Simulation summary

HSE06 hybrid DFT predicts that Lu2BiTe (R-3m) has a V/N of 28.7 Å^3/atom. DFT (PBEsol) gives Na2AlH5 (P4/mmm) a V/N of 12.1 Å^3/atom.